Computed values

crystal	symmetry	theory	polycrystalline shear modulus in the Voigt-Reuss-Hill approximation [GPa]	VRH-averaged elastic modulus E [GPa]	energy of mixing ΔE_mix (reference states: PtSn2 and PdSn2, both in space group Fm-3m) [meV per atom]	Hill-averaged Poisson ratio	longitudinal wave velocity of the polycrystalline aggregate [km s⁻¹]	speed of sound (shear waves, polycrystal) [km s⁻¹]
PdPtSn4	P4/mmm	PET-MAD-S 1.6 (machine-learned potential)	20.65	57.06	3.992	0.382	3.392	1.484